DFT results

At the r2SCAN+D3(BJ) level, a sheet of GaSBr in Pmn21 (3 layers) shows an electron affinity of 4.17 eV.
According to r2SCAN, a neutral Mn-on-Co antisite in Mn4Co3 in R-3 (28-atom cell) has a density of states within about 0.4 eV of the Fermi level of 0.801 states/eV per atom, a spin polarisation near the Fermi level of 49.13 %, a net spin moment of the cell of 68.91 μB and a largest spin moment on one atom of 3.647 μB.
At the r2SCAN+rVV10 level, a 2D sheet of In2AlSe3 in P1 (2 layers) shows a calculated smallest direct gap of 2.015 eV.
According to r2SCAN, a neutral Ag vacancy (V_Ag) (site 1 of 2) in SnAg2Ba5 in Fmmm (32-atom cell, from the pure elements) has a defect formation energy of 0.89 eV.
At the r2SCAN level, SnGeSeTe in R3m (remark: doubtful: the gap is so narrow that the bands may be inverted) shows a hole mass (harmonic mean over directions) of 0.077 m_e.
At the r2SCAN+rVV10 level, a neutral Ru-on-Al antisite (Ru_Al) (8-fold site) in Al3CoRu2 in P4/nmm (24-atom cell) shows a density of states within about 0.4 eV of the Fermi level of 0.488 states/eV per atom, a spin polarisation near the Fermi level of 1.17 % and a largest spin moment on one atom of 1.323 μB.
According to r2SCAN, a neutral Cr vacancy (site 3 of 3) in TlCr5S8 in C2/m (28-atom cell, from the pure elements) (remark: not the ground state) has a defect formation energy of 4.26 eV.
According to PET-OMat-S (machine-learned potential), Zn2Hg2CdSe5 in I-4m2 (remark: without LO-TO splitting) has a top optical phonon of 201 cm-1.
At the LDA level, KNa2LaI6 in R3 shows an energy of formation of -1.70 eV/atom.
According to PBEsol, neutral interstitial Li (Li_i) in V5O12 in P1 (34-atom cell, O-rich) has a defect formation energy of -3.23 eV.
At the r2SCAN level, RuCoNi in C2/m shows a lattice constant a of 10.63 Å, a lattice constant b of 2.616 Å, a lattice constant c of 5.257 Å, a density of 10.26 g/cm³, a mean distance to the nearest neighbour of 2.483 Å and a β of the conventional cell of 104.2 °.
According to HSE06, a neutral La interstitial in CaLa3Te4 in P63/mmc (64-atom cell) has a density of states within about 0.4 eV of the Fermi level of 0.508 states/eV per atom.
At the PET-OMat-S (machine-learned potential) level, Hg2Cd3Te5 in Imm2 shows an energy of formation of -0.34 eV/atom.
At the MS-B86bl level, substitutional Ge on the In site (Ge_In) in InTe-II (1 in 16) shows a density of states within about 0.4 eV of the Fermi level of 0.425 states/eV per atom.
According to SG4, the (010) facet of Sn4Au4Cu3Ag in C2/m (19.6 Å film) has a calculated band gap of 0.00 eV.
According to r2SCAN+D3(BJ)-ATM+SOC, the (110) facet of Ba2CdAsBi in Cmc21 (9.1 Å film) (remark: doubtful: it includes the strain energy of another functional's geometry) has a surface energy of 0.73 J/m2.